With optB88-vdW, we obtain for CaInCl3 (Cmcm) an atomic volume of 28.2 Å³/atom.